Formula & Case & Functional & Remark & Result \\
\hline
bare GaN(10-10) & ordered monolayer of the carboxylic acid C13H23F3O2 (R-COOH → RCOO* + H*, R = 12,12,12-trifluorododecyl, H* on a surface anion), 2.43 molecules per nm², 2 per cell & BEEF-vdW on rev-vdW-DF2 geometries & this kind of calculation missed its lab check; such changes were mostly too negative & WF shift vs. uncoated substrate (flat-band vacuum-level step) -0.47 eV \\
bare NiAl(110) surface & ordered monolayer of the phosphonic acid C10H6F17O3P (R-PO(OH)2 → RPO3* + H2, R = 1H,1H,2H,2H-perfluorodecyl), 2.89 molecules per nm², 1 per cell & BEEF-vdW on rev-vdW-DF2 geometries & this kind of calculation missed its lab check; such changes were mostly too negative & change in work function after coating (Δφ) 0.22 eV \\
4H-SiC(0001), with one OH on each top Si atom & ordered monolayer of the aminosilane C16H21NSi (O-H* + R-SiMe2(NMe2) → O-SiMe2R* + HNMe2, R = biphenyl-4-yl), 2.44 molecules per nm², 1 per cell & r²SCAN+rVV10 on rev-vdW-DF2 geometries & this kind of calculation missed its lab check; on the hexagonally stacked one of this polytype's two terraces; such changes were mostly too negative; the uncoated slab has two close forms, which differ in work function & WF shift vs. uncoated substrate (flat-band vacuum-level step) -0.05 eV \\
bare Ir(111) & ordered monolayer of the thiol C2H6S (R-SH → RS* + ½ H2, R = ethyl), 3.93 molecules per nm², 1 per cell & BEEF-vdW on rev-vdW-DF2 geometries & this kind of calculation missed its lab check; such changes were mostly too negative & change in work function after coating (Δφ) -1.82 eV \\
clean W(110) single-crystal surface & ordered monolayer of the thiol C6HF5S (R-SH → RS* + ½ H2, R = pentafluorophenyl), 4.04 molecules per nm², 2 per cell & r²SCAN+rVV10 on rev-vdW-DF2 geometries & this kind of calculation missed its lab check; such changes were mostly too negative & change in work function after coating (Δφ) -0.21 eV \\
bare Cu$_2$O(111) surface & ordered monolayer of the amine C10H6F17N (R-NH2 → RNH2*, R = 1H,1H,2H,2H-perfluorodecyl), 2.15 molecules per nm², 2 per cell & BEEF-vdW on rev-vdW-DF2 geometries & this kind of calculation missed its lab check; such changes were mostly too negative; a non-stoichiometric surface may be more stable; includes a rearrangement of the surface & WF shift vs. uncoated substrate (flat-band vacuum-level step) -1.33 eV \\
clean Pt(111) single-crystal surface & ordered monolayer of the sulfonic acid C10H5F17O3S (R-SO3H → RSO3* + ½ H2, R = 1H,1H,2H,2H-perfluorodecyl), 3 molecules per nm², 1 per cell & BEEF-vdW on rev-vdW-DF2 geometries & this kind of calculation missed its lab check; such changes were mostly too negative & change in work function after coating (Δφ) -0.02 eV \\
Si(110) with a full monolayer of atomic H in atop positions & ordered monolayer of the alkyne C12H5F17 (Si-H* + R-C≡CH → Si-CH=CHR*, R = 1H,1H,2H,2H-perfluorodecyl), 3.19 molecules per nm², 2 per cell & optB88-vdW on rev-vdW-DF2 geometries & this kind of calculation missed its lab check; such changes were mostly too negative & WF shift vs. uncoated substrate (flat-band vacuum-level step) 0.28 eV \\